Compound	Case	Theory	Remark	Electron-impact ionization rate coefficient (Maxwellian electrons, kT = 2 eV) [m³/s]	Electron-impact ionization rate coefficient (Maxwellian electrons, kT = 3 eV) [m³/s]	Electron-impact ionization rate coefficient (Maxwellian electrons, kT = 5 eV) [m³/s]	Electron-impact ionization rate coefficient (Maxwellian electrons, kT = 10 eV) [m³/s]
gaseous Pd(OAc)	name: (acetato)palladium	binary-encounter-Bethe (BEB) theory on G0W0 levels//ωB97X-D3(BJ)	not checked against measurements	4.5e-16	3.4e-15	2.1e-14	1e-13